DFT results

AM05 run on NaLi5Br2I4 (space group Cmmm, No. 65) (remark: doubtful: it includes the strain energy of another functional's geometry) finished: ΔH_mix relative to Na3BrI2 (I4/mmm) and Li3BrI2 (I4/mmm) = 4.516 meV per atom